Simulation summary

r²SCAN gives MgSn(PO4)2 (#12) a bulk modulus of 89 GPa.

r²SCAN+U gives NaAgCu2O4 (#12) a volumetric mass density of 5.73 g/cm³ and a formation energy ΔEcp relative to the most competing phases of 43 meV atom⁻¹.

r²SCAN gives SrWO2N (#51) a volumetric mass density of 8.39 g/cm³, a formation energy ΔEcp relative to the most competing phases of 3 meV atom⁻¹, an energy of cohesion of 6.25 eV/atom and a density of states at the Fermi level of 0.22 per eV per atom.

r²SCAN predicts that Pa2HfSnN4 (P4/mmm) has a formation energy from the elements of -1.5 eV/atom.

r²SCAN gives AgCuIn2S4 (#82) a modulus of rigidity (G) of 20 GPa and a Young's modulus E of 55 GPa.

r²SCAN gives PbSi2O6 (#162) a net spin moment of 0.0 Bohr magnetons per atom.

Meep, on r²SCAN with the gap of HSE06 predicts that TlSbO2 (#15) has an extinction ratio of the wire grid at 248 nm of 38.8 dB and an optical transmission through the wire-grid polarizer (WGP) at 248 nm of 42 %.

r²SCAN+U gives Ba4SrFeSb2O12 (I4/mmm) a maximum local magnetic moment of 3.82 Bohr magnetons and a magnetization of 0.23 T.

r²SCAN predicts that beta-GaS (#194) has a volumetric mass density of 3.75 g/cm³, a formation energy ΔEcp relative to the most competing phases of -94 meV atom⁻¹ and an energy of cohesion of 3.67 eV/atom. In the lab, it shows a density of 3.86 g/cm³ (hexagonal (lamellar)).

DD-r²SCANH with spin-orbit coupling gives Na2Sn2Br3Cl3 (#146) a theoretical Eg of 4.6 eV.

r²SCAN gives In2Ga3O6N (#160) a theoretical Eg of 1.6 eV.

r²SCAN predicts that HfMn6GaSn5 (P-6m2) has a volumetric mass density of 8.32 g/cm³, a formation energy ΔEcp relative to the most competing phases of 24 meV atom⁻¹, an energy of cohesion of 3.57 eV/atom and a density of states at the Fermi level of 0.59 per eV per atom.